DFT results

B20 CoSi (P213), In on Si's site by DFT (r2SCAN) (remark: not checked against measurements) -> minimum principal component of the elastic dipole tensor (positive = expansive) 13.5 eV, intermediate eigenvalue of the elastic dipole tensor (positive for lattice expansion) 13.5 eV, maximum eigenvalue of the elastic dipole tensor P_ij (positive = expansive) 19.5 eV
the gas-phase dissociative ionization e⁻ + OsO2Cl2 → OsO2Cl + Cl⁺ + 2 e⁻ by CCSD(T)//ωB97X-D3(BJ) (remark: not checked against measurements; some of this molecule's thresholds have a large triples correction) -> 0 K thermochemical limit for the reaction 15.36 eV